HSE06 on r2SCAN geometries run on low-density a-InGaZnO4 (ρ = 4.75 g/cm³), In atom (bonded to 4 O; 3.99 Å from the defect) at interstitial H (charge -1; as H on metal; nearest metals Zn at 1.7 Å, In at 2.1 Å, Zn at 2.9 Å, In at 2.9 Å and Ga at 3.3 Å) (remark: such values missed their lab check, which had only other elements; a learned potential made the glass; usually not the lowest form at this charge; the sign means little, as η is near 1) finished: indium-115 quadrupolar coupling C_Q = 142 MHz